First-principles data

Crystal, Space group, measured, Theory, Result
Ca2RuH4, I4/mmm, -, r2SCANh, atomic volume 12.6 Å³ per atom
hexagonal antiperovskite Ba3BiN, -, -, r2SCAN+rVV10, magnetization M 0.00 μB per atom
PBrCl3, Cm, -, r2SCAN+D4, magnetization M 0.00 μB per atom
thallium copper bromide Tl3Cu2Br5, R32, -, HSE06, calculated Eg^dir 2.11 eV
LiMoF4, P21/c, -, r2SCAN+U, mass per unit volume 4.13 g/cm3; energy above the lowest-energy combination of other phases 15 meV atom⁻¹
lithium magnesium germanide Li2MgGe, R-3m, -, r2SCAN, atomic volume 16.7 Å³ per atom
ordered Zr0.5Ti0.5H2, P4/mmm, -, r2SCAN, magnetization M 0.00 μB per atom
calcium iron oxide Ca3Fe2O5, P1, -, r2SCAN+U, magnetization M 0.40 μB per atom
Fe3Al intermetallic, Pm-3n, "Fe3Al (Fm-3m): band gap = 0 eV (metallic, no gap)", PBE, calculated band gap Eg 0.00 eV
NaRhSnBr6, R3, -, vdW-DF-cx, atomic volume 27.9 Å³ per atom
ScCuSn intermetallic, P63mc, -, HSE06, calculated band gap Eg 0.00 eV
potassium mercury fluoride KHgF3, R3c, -, HSE06 under pressure (with r2SCAN's cells and pressures), dE_g/d ln V of the lowest direct gap (HSE06) -1.32 eV